First-principles data

formula	space group	system	theory	remark	result
rhombohedral ordered Mg0.5Zn0.5O	R-3m	+1% axial strain in the [1-100] direction	GGA-PBE	-	energy difference ΔE with respect to the unstrained lattice 0.866 meV/atom; tension-positive uniaxial stress 2.583 GPa
orthorhombic RuPdGe2	Pmn2_1	+1.5% (100) biaxial strain	GGA-PBE	-	energy difference ΔE with respect to the unstrained lattice 6.005 meV/atom; mean biaxial stress (tension positive) 4.028 GPa
rhombohedral RuCo3Si4	R3	+4.5% (10-10) biaxial strain, out-of-plane dimension fixed	GGA-PBEsol	doubtful	energy difference ΔE with respect to the unstrained lattice 66.67 meV/atom
hexagonal GaBNP	P-6m2	+1% (0001) biaxial strain, out-of-plane dimension fixed	PET-OMat-S+D3(BJ) (machine-learned potential)	-	energy difference ΔE with respect to the unstrained lattice 5.301 meV/atom; mean biaxial stress (tension positive) 5.220 GPa
InGaAl2O6	R3	-1.2% biaxial strain in the (10-10) plane	MACE-MPA-0 (machine-learned potential)	-	energy difference ΔE with respect to the unstrained lattice 3.223 meV/atom; mean biaxial stress (tension positive) -4.353 GPa
orthorhombic Ca2Si	Pnma	+3.6% shear strain between [100] and [010]	GGA-PBEsol	-	energy difference ΔE with respect to the unstrained lattice 3.877 meV/atom; tangential stress 1.298 GPa
orthorhombic lead metastannate	Amm2	uniaxially strained by -3% along [001], zero transverse strain	MACE-MPA-0 (machine-learned potential)	-	energy difference ΔE with respect to the unstrained lattice 7.644 meV/atom; tension-positive uniaxial stress -5.970 GPa
monoclinic SnSi2CGe2	Cm	+2.4% (001) biaxial strain	r2SCAN meta-GGA	-	energy difference ΔE with respect to the unstrained lattice 11.97 meV/atom; mean biaxial stress (tension positive) 4.227 GPa
Ga2AlP3	P3m1	+1% biaxial strain in the (11-20) plane	MACE-MPA-0 (machine-learned potential)	-	energy difference ΔE with respect to the unstrained lattice 2.122 meV/atom; mean biaxial stress (tension positive) 1.622 GPa
orthorhombic InGaAlSb3	Imm2	+1% (100) biaxial strain	GGA-PBE	-	energy difference ΔE with respect to the unstrained lattice 1.521 meV/atom; mean biaxial stress (tension positive) 0.825 GPa
trigonal In2BSb3	P-3m1	-2% (11-20) biaxial strain	GGA-PBEsol	doubtful	energy difference ΔE with respect to the unstrained lattice 6.300 meV/atom
orthorhombic VGeSi	F222	+1.6% (010) biaxial strain	PET-OMat-S (machine-learned potential)	-	energy difference ΔE with respect to the unstrained lattice 8.242 meV/atom; mean biaxial stress (tension positive) 5.817 GPa
rhombohedral cadmium metastannate	R32	-1.5% (0001) biaxial strain	r2SCAN meta-GGA	-	energy difference ΔE with respect to the unstrained lattice 5.667 meV/atom; mean biaxial stress (tension positive) -4.730 GPa
Cs2Sn2Cl3Br3	P-4m2	+2.4% uniaxial strain along [100]	DFT-LDA	-	energy difference ΔE with respect to the unstrained lattice 2.378 meV/atom; tension-positive uniaxial stress 1.049 GPa
monoclinic FeCo2NiB2	Cm	sheared by +3.6% between the [010] and [100] axes	PET-OMat-S (machine-learned potential)	-	energy difference ΔE with respect to the unstrained lattice 3.846 meV/atom; tangential stress 3.907 GPa
monoclinic GeSi2N4	P2_1/m	+1.6% (001) biaxial strain, out-of-plane dimension fixed	PET-OMAD-S+D3(BJ) (machine-learned potential)	-	energy difference ΔE with respect to the unstrained lattice 8.759 meV/atom; mean biaxial stress (tension positive) 7.759 GPa